DFT results

* RbBiMnCl6 (#163): r²SCAN+U+rVV10 mean atoms-in-molecules (AIM) charge on Rb 0.88 e, mean atoms-in-molecules (AIM) charge on Bi 1.77 e, mean atoms-in-molecules (AIM) charge on Mn 1.46 e, mean atoms-in-molecules (AIM) charge on Cl -0.69 e